{"compound": "Si: the Si(001) surface with 2 Cl and 1 Si added, structure ee4ff9", "method": "PBEsol", "energy relative to the starting structure [eV]": -0.48}